According to PBEsol, Al2B6P2Sb5As (space group No. 8) (remark: doubtful: the cell and its end members may not have kept one structure) has an energy of mixing ΔE_mix (reference states: AlB3PAs3 and AlB3PSb3, both in space group Pm) of -11.97 meV per atom.